Crystal, System, Functional, Remark, Result
clean (110) surface of GaAs, "surface As atom (bonded to 3 Ga, and to Si of the adsorbate; 0.4 Å below the adsorbate-free surface's top heavy atom) beside reacted SiH2I2 (split into H2ISi (on As) and I (on Ga)), surface coverage 0.74 nm⁻²", r²SCAN ΔSCF on r²SCAN+rVV10 geometries, "its lab check passed, but had no case like this; other products may be lower", core-level As 3d5/2 binding-energy shift (relative to the substrate's own line) 0.56 eV; initial-state part of the As 3d5/2 shift (relative to the substrate's own line) 0.33 eV; final-state (screening) part of the As 3d5/2 shift (relative to the substrate's own line) 0.23 eV
bare In0.5Ga0.5As(110), "surface As atom (bonded to 2 Ga and In, and to Ga of the adsorbate; 0.4 Å below the adsorbate-free surface's top heavy atom) beside reacted GaMe3 (split into C2H6Ga (on As) and CH3 (on Ga)), coverage 0.69 per nm²", HSE06 ΔSCF on r²SCAN+rVV10 geometries, "its lab check passed, but had no case like this; the alloy is an ordered stand-in; other products may be lower", core-level As 3d5/2 binding-energy shift (relative to the substrate's own line) 0.21 eV